Simulation summary

Formula; Symmetry; Theory; Remark; Formation enthalpy [eV atom⁻¹]
LiAgAu2Br8; P-1; PBE+D3(BJ); -; -0.6
VNaOH3; P-1; r2SCAN meta-GGA; "not the ground state; doubtful: it includes the strain energy of another functional's geometry"; -0.7